Calculated properties

r²SCAN gives an Al_i center in ruthenium aluminide [Pm-3m, No. 221] (remark: this method missed its lab check on diffusion in compounds; its lowest form is Al on Ru's site plus Ru interstitial; a lower path may exist; uses lower magnetic states in which it wasn't relaxed) a migration barrier of 0.54 eV, an activation energy of diffusion, formation plus migration (stoichiometric crystal at 300 °C) of 5.73 eV and a saddle-point energy relative to the unreconstructed defect of 0.21 eV.
CCSD(T)//ωB97X-D3(BJ) gives the gas-phase dissociation n-C4H10 → nPr + CH3 (parent molecule: butane) (remark: not checked against measurements) a bond dissociation energy at 0 K of 3.75 eV.
r2SCAN+rVV10 predicts that the band of the Hf-N stretch of N bonded to two C and Hf (mixed with the rock of CH3 bonded to C; skeletal bend at N bonded to two C and Hf; the highest in wavenumber of 3 such; one mode per cell) at the reacting site after the step O-H* + Hf(NEtMe)4 → O-Hf(NEtMe)3* + HNEtMe on a-SiO2 (4.1 OH/nm²) (simulation cell of 1.5 nm²) (remark: not checked against measurements; one small patch, and a learned potential made the glass; the product may have lower forms) has an infrared intensity (per cell, field normal to the surface) of 3.4 km/mol.
r²SCAN gives an O atom (bonded to 2 In and 1 Ga; 3.08 Å from the defect) at an O vacancy (charge +2; the missing O was bonded to 1 In and 2 Ga; nearest metals In at 1.8 Å, Ga at 1.9 Å, Ga at 2.2 Å, Ga at 3.5 Å and Zn at 3.7 Å) in amorphous indium gallium zinc oxide with an atomic ratio of In:Ga:Zn = 1:2:1 (remark: such values missed their lab check; a learned potential made the glass; includes a lasting rearrangement of the glass) a quadrupole coupling C_Q of ¹⁷O of 3.50 MHz and a field-gradient asymmetry η of 0.71.
transition-state theory on r2SCAN+rVV10 predicts that the reaction O-H* + HfCp2Cl2 → O-Hf(C5H5)Cl2* + CpH (HfCp2Cl2 = dichlorobis(cyclopentadienyl)hafnium) at a full inhibitor layer of acetylacetone (enol) (bound by Hacac + OH* → C5H7O2* + H2O; 3.3 per nm²) on amorphous HfO2 surface with an OH density of 6.7 nm⁻² (cell footprint 1.19 nm², gas pressure set to 10 Pa) (remark: not checked against measurements; from a constrained structure, not a true saddle; one patch of a glass that a learned potential made; the final products' energy is unknown; with estimated vibrations) has a log10 of the net rate per site in s⁻¹, ignoring competing reactions (150 °C) of -41.9, a log10 of the net rate per site in s⁻¹, ignoring competing reactions (250 °C) of -34.4 and a log10 of the net rate per site in s⁻¹, ignoring competing reactions (350 °C) of -29.2.
DLPNO-CCSD(T)/CBS//B3LYP-D4 plus ωB97M-V/SMD solvation predicts that Si(OH)3–OSiH3 + H2O (aqueous Si–O cleavage, SiO2 cluster model) (no further explicit waters, etchant at 1 mol/L, associative path) (remark: this method missed its lab check; the change with temperature is unreliable) has a log10 of the Eyring rate per bond in s⁻¹ (80 °C, in pure water) of -10.6 and a log10 of the Eyring rate per bond in s⁻¹ (160 °C, in pure water) of -7.3.
ωB97M-V//r2SCAN+rVV10 with a CCSD(T) cluster correction predicts that the reaction H(g) + NH2* → NH* + H2(g) (abstraction by a radical) at a surface Si atom on otherwise H-passivated 4H-SiC(11-20) (H on an adjacent C, 1.07 nm² surface cell) (remark: not checked against measurements) has an adsorption energy before reaction (negative if bound) of 0.01 eV, a reaction energy (from the separated reactants to the separated products) of 0.27 eV, a reaction energy (from the separated reactants to the adsorbed products, before desorption) of 0.20 eV and a desorption energy of the gaseous product of 0.07 eV.
r²SCAN gives interstitial C at the coincidence interface of Al3Sc(111) with Ta-terminated WC-type TaN(0001) (one solute atom per 0.87 nm², matched at 1:4 surface cells, rotated by 0°, TaN strained by -1.6% and -1.6%) (remark: this method missed its lab check; an idealized interface, with no sites tried inside the TaN; a lower, rearranged form isn't counted; the host has moments that may be an artifact; the conductor would break within itself first) a Rice-Wang change in the work of separation per solute atom (negative if embrittling) (solute on the TaN fracture surface) of -0.68 eV and a change in the work of separation per area (solute on the TaN fracture surface) of -0.13 J/m².
RPBE//rev-vdW-DF2 gives the reaction Al(N(CH3)2)2(EtCp)* → Al(N(CH3)2)(EtCp)* + N(CH3)2* on Al/Co-terminated CoAl(110) (remark: this method puts whole depositions too far uphill) a reaction energy (each species adsorbed separately) of -0.16 eV.
PBEsol ΔSCF on r2SCAN+rVV10 geometries gives a Cl atom (bonded to Al, and to Si of the surface) of intact adsorbed AlCl3 on bare (010) surface of NiSi (space group Pnma, b < a and b < c) (adsorbed at a surface density of 0.89 × 10¹⁴ per cm²) (remark: its lab check passed, but had no case like this; the thin slab distorts; the surface is metastable, as it has a lower form) a core-level Cl 2p3/2 binding energy (from the Fermi level, calibrated to one measured line) of 199.49 eV.
a collision-limit estimate on PBE0-D3(BJ) gives the gas-phase reaction AlMe3(NHMe2) → AlMe3 + HNMe2 (remark: not checked against measurements) a log10 of an upper bound on the high-pressure rate constant in s⁻¹ (200 °C) of 6.1, a log10 of an upper bound on the high-pressure rate constant in s⁻¹ (300 °C) of 8.2 and a log10 of an upper bound on the high-pressure rate constant in s⁻¹ (400 °C) of 9.7.
r2SCAN+rVV10 predicts that polar orthorhombic (Pca21) HfO2 with Te on 6.25% of the cation sites (σ = 0, Hf30Te2O64 SQS (one configuration), monodomain, direction 1 = longest axis, direction 3 = +P defined from the fluorite structure) (remark: not checked against measurements) has a piezoelectric constant d33 of -1.2 pm/V, a piezoelectric constant d31 of -3.1 pm/V, a piezoelectric constant d32 of -1.5 pm/V, a piezoelectric constant d15 of -2.6 pm/V, a piezoelectric constant d24 of 6.4 pm/V and a piezoelectric constant d33,f of a clamped film (along c) of -2.69 pm/V.
HSE predicts that the (H_i + Fe_Ga) complex in wurtzite gallium nitride [P63mc, No. 186] (charge 0, spin 2, about Cs symmetry, nucleus: H with 1 N at 1.02 Å and 1 Fe at 1.87 Å, part of the defect, 1.87 Å from the atom with the most spin) has a principal ¹H hyperfine value (smallest in size) of -9.22 MHz, a principal ¹H hyperfine value (middle in size) of -9.28 MHz and a principal ¹H hyperfine value (largest in size) of 19.3 MHz.
r²SCAN predicts that polar orthorhombic (space group No. 29) ZrO2 with Ge on 3.12% of cation sites and uncompensated V_O on 3.12% of the O sublattice (unstressed, disorder represented by a single Zr31GeO62 quasirandom cell) (remark: not checked against measurements) has a mean static permittivity (at fixed strain) of 26.2, a mean optical permittivity of 5.28, a static permittivity along the long axis a (at fixed strain) of 21.6, a static permittivity along b (at fixed strain) of 28.5 and a static permittivity along the polar axis c (at fixed strain) of 28.6.
LAK gives O on N's site in a stack of monoclinic HfO2(010) between TiN(001) electrodes (4.2 Å inside the electrode from interface 2, at a site bonded to 6 Ti, 9.4×10¹³ per cm²) (remark: one site in one model; not checked against measurements) a formation energy at the electrode's Fermi level (against O2 molecules and N2 molecules) of -1.77 eV.
r²SCAN gives a Zn atom (bonded to 4 O; 2.27 Å from the defect) at interstitial H (charge -1; as H on metal; nearest metals Zn at 1.5 Å, Zn at 1.9 Å, Zn at 2.3 Å, In at 2.7 Å and Zn at 3.3 Å) in amorphous indium gallium zinc oxide with an atomic ratio of In:Ga:Zn = 2:1:2 (remark: such values missed their lab check; a learned potential made the glass; usually not the lowest form at this charge; includes a lasting rearrangement of the glass) a quadrupole coupling C_Q of ⁶⁷Zn of 24.7 MHz and a field-gradient asymmetry η of 0.48.